We ran DFT (r2SCAN) on MnTeS [F-43m] and found that its largest on-site spin moment (sphere-integrated) is 3.25 Bohr magnetons and its altermagnetic stabilisation energy, min E_other − min EAM is -65 meV per magnetic atom.
When MoCrFe [R-3m, No. 166] is calculated with DFT (r2SCAN), the local magnetic moment on Fe is 2.33 Bohr magnetons.
When Ba3Pt2Sn7 [Cmmm, No. 65] is calculated with DFT (r2SCAN), the distance between the nearest platinum and tin atoms is 2.67 Å and the distance between the nearest barium and tin atoms is 3.44 Å.
When Na3FeS3 [P2_1/c, No. 14] is calculated with DFT (r2SCAN), the 46 component of the elastic stiffness tensor in Voigt notation is 4.0 GPa.
We ran r2SCAN+rVV10 on Cs5GeAs3 [Pnma, No. 62] and found that its calculated band gap Eg is 0.95 eV.
We ran DFT (r2SCAN) on NiPd4Cu4 [I4/mmm, No. 139] and found that its magnitude of the Pd quadrupole coupling constant is 49.8 MHz, its Pd NQR frequency ν_NQR (highest line) is 14.0 MHz, its zz component of the Cu electric-field-gradient tensor in its principal axis system is 1.47 ×10²¹ V/m², its Cu-site field-gradient asymmetry parameter is 0.39, its magnitude of the Cu quadrupole coupling constant is 7.82 MHz and its Cu NQR frequency ν_NQR (highest line) is 4.01 MHz.
When RbCuMn2Cl8 [P-3] is calculated with r2SCAN+U+rVV10, the avg. Bader charge (Rb) is 0.88 e, the avg. Bader charge (Cu) is 1.10 e, the avg. Bader charge (Mn) is 1.44 e and the avg. Bader charge (Cl) is -0.61 e.
We ran r2SCAN+U on NaCo3(HAsO4)2(AsO4) [C2/c] and found that its zz component of the Na electric-field-gradient tensor in its principal axis system is 2.12 ×10²¹ V/m², its Na-site field-gradient asymmetry parameter is 0.22, its magnitude of the Na quadrupole coupling constant is 5.34 MHz, its Na NQR frequency ν_NQR (highest line) is 2.69 MHz, its zz component of the H electric-field-gradient tensor in its principal axis system is 1.04 ×10²¹ V/m² and its H-site field-gradient asymmetry parameter is 0.49.
We ran DFT (r2SCAN) on La6MgNi2 [Immm, No. 71] and found that its intraband plasma frequency is 1.95 eV, its vF,rms is 2.28 ×10⁵ m/s, its interconnect figure of merit ρλ is 32.0 ×10⁻¹⁶ Ω m², its minimum unscreened plasma frequency is 1.85 eV, its largest principal value of ωp is 2.13 eV and its resistivity scaling figure of merit ρλ for the best axis is 26.8 ×10⁻¹⁶ Ω m².
When CaLaPt10Sb2 [R-3, No. 148] is calculated with DFT (r2SCAN), the average interband ε₂ between 800 and 2500 nm is 44.
When hexagonal Mn5Si3 [P6_3/mcm, No. 193] is calculated with DFT (r2SCAN), the lightness in the CIE L*a*b* color space is 77, the CIELAB red-green coordinate a* is 1, the color parameter b* is 3 and the C*ab is 3.
When Ti3GaAl2 [Cmmm] is calculated with DFT (r2SCAN), the zz component of the Ga electric-field-gradient tensor in its principal axis system is -7.88 ×10²¹ V/m², the Ga-site field-gradient asymmetry parameter is 0.08, the magnitude of the Ga quadrupole coupling constant is 32.6 MHz and the Ga NQR frequency ν_NQR (highest line) is 16.3 MHz.
When Ba2Sc2O5 [Pbam, No. 55] is calculated with DFT (r2SCAN), the 44 component of the elastic stiffness tensor in Voigt notation is 64.8 GPa, the 55 component of the elastic stiffness tensor in Voigt notation is 63.8 GPa and the 66 component of the elastic stiffness tensor in Voigt notation is 64.9 GPa.
We ran DFT (r2SCAN) on HfTaCAs [P-3m1] and found that its 11 component of the elastic stiffness tensor in Voigt notation is 351 GPa, its 12 component of the elastic stiffness tensor in Voigt notation is 106 GPa, its 13 component of the elastic stiffness tensor in Voigt notation is 143 GPa, its 33 component of the elastic stiffness tensor in Voigt notation is 380 GPa, its 44 component of the elastic stiffness tensor in Voigt notation is 180 GPa and its 14 component of the elastic stiffness tensor in Voigt notation is -1.7 GPa.
When EuZnSi [P6_3/mmc, No. 194] is calculated with DFT (r2SCAN), the DOS at the Fermi level is 0.65 per eV per atom.
We ran DFT (r2SCAN) on Sc2Ga [P63/mmc] and found that its magnetic moment is 0.30 μB per atom.